DFT results

## Zr$_2$P$_2$O (space group C2/m)
GGA-PBEsol results
density of electronic states g(E) within roughly 0.2 eV on either side of the Fermi level: 0.177 states/eV per atom